At the DFT (PBEsol) level, GaAl₂ in P3̄m1 shows a lattice parameter along the a axis of 2.870 Å, a c of 14.09 Å, a volumetric mass density of 4.089 g/cc, an average nearest-neighbor distance of 2.853 Å, a minimum distance from Ga to its nearest neighbors of 2.870 Å and a d_max from Ga to its first coordination shell of 2.932 Å.